First-principles data

Q: What does PBEsol give for trigonal Ag2CaSeTe in P3m1?
A: The effective mass of electrons is 0.08 mₑ.